Simulation summary

InAl5Te3Se3, freestanding sheet, biaxial in-plane strain ε = +4%
functional: HSE06@PBE
remark: doubtful
electron affinity: 3.8 eV

SiSI2 (space group C2/m), -1.5% uniaxial strain along [010]
functional: PBE
density of states within about 0.2 eV of the Fermi level: 0.412 states/eV per atom

Hg4CBr4 (space group I4/mmm)
functional: PBE
volume: 23 Å³ per atom

AlGaMgO4 (space group Imma, orthorhombic)
functional: PBEsol
hole mass (harmonic mean over directions): 1.633 m_e